Compound & Symmetry & expt. & Theory & Remark & Net moment [μB/atom] \\
\hline
rock-salt TiN & Fm-3m & - & rVV10 & - & 0.00 \\
γ′-Fe4N & - & saturation moment per atom = 1.8 μB (γ', 0 K) & LDA & in its own antiferromagnetic order & 0.00 \\
nickel phosphide Ni3P & I-4 & - & AM05 & - & 0.00 \\
lanthanum germanide La5Ge3 & P6_3/mcm & - & r2SCAN+D4 & - & 0.18 \\